- wurtzite BeO, Se-on-O substitution (Se_O): DD-RSH-CAM distance from the Se atom to its nearest neighbour, O (charge +6) 1.70 Å, displacement of the Se atom from the lattice site (charge +6) 1.30 Å, distance from the Se atom to its nearest neighbour, O (charge +4) 1.79 Å, displacement of the Se atom from the lattice site (charge +4) 0.62 Å, distance from the Se atom to its nearest neighbour, O (charge +2) 1.87 Å, displacement of the Se atom from the lattice site (charge +2) 0.28 Å